## Nb₃Ni₃C in Fd-3m, cubic
PBEsol results
B_0: 232 GPa

## Sr6Nb7O21 in R-3
r2SCAN results
B_0: 194 GPa

## MoMnPt₆ in P4/mmm, tetragonal
r2SCAN results
B_0: 251 GPa

## CaSiTeO6 in P312
r2SCAN results
B_0: 130 GPa

## B2 PdAl in Pm-3m
r2SCAN results
B_0: 172 GPa

## Mg₂Cr₃TiS₈ in R-3m, rhombohedral
r2SCAN results
B_0: 87 GPa

## Sr4Cu2O7 in P21/c
r2SCAN+U results
B_0: 105 GPa

## Ti6C3O2 in C2/m
r2SCAN results
B_0: 213 GPa